rVV10 gives GeCl2 (P-3m1) a Hill-averaged shear modulus GH of 10.65 GPa, a VRH-averaged elastic modulus E of 27.49 GPa, a C11 of 49.83 GPa, a C12 of 16.14 GPa and a C13 of 13.46 GPa.
DFT-PBEsol predicts that ZrCd2 (Fd-3m) has a N(E) within ~0.2 eV of EF of 1.346 states/eV per atom, a Hill-averaged shear modulus GH of 48.37 GPa, a VRH-averaged elastic modulus E of 125.2 GPa, a C11 of 163.8 GPa, a C12 of 70.08 GPa and a C44 of 49.41 GPa.